DFT results

Compound  Space group  System  Theory  Remark  Result
HfTi$_2$N$_3$ (010)  Immm  thickness t = 8.7 Å  PBE  -  average DOS within approximately ±0.2 eV of the Fermi level 0.462 states/eV per atom
Mn$_4$Pt$_5$Ni$_7$  Cmm2  -  r²SCAN  -  average DOS within approximately ±0.4 eV of the Fermi level 0.621 states/eV per atom; spin polarisation in the vicinity of the Fermi level -19.76 %; highest spin magnetic moment among all atomic sites 3.804 Bohr magnetons
ordered PtGe$_{0.5}$Si$_{0.5}$ (010)  P2$_1$/m  thickness t = 5.5 Å  PBE  -  surface energy γ 1.2 J m-2
ordered Ga$_{0.5}$In$_{1.5}$O$_3$  R3  -  vdW-DF-cx  -  V/N 12 Å³/atom
WTe2  Pmn21  sheet, 2 layers  r2SCAN+rVV10  -  average DOS within approximately ±0.2 eV of the Fermi level 0.157 states/eV per atom
GeSiN$_2$O  Cm  -  HSE06  -  calculated band gap E$_g$ 5.0 eV
CdS  P63mc  Cl substituting for S (site 2 of 4), 1 in 24  PBE  -  lattice parameter along the a axis 4.210 angstrom; lattice parameter c 27.50 angstrom; average bond length at the dopant site (4 nearest neighbors) 2.818 angstrom; per-atom volume change ΔV/V$_0$ 1.354 %
TiTaSiGe (100)  Pmmn  thickness t = 5.4 Å  r²SCAN  doubtful: it includes the strain energy of another functional's geometry  surface energy γ 2.0 J m-2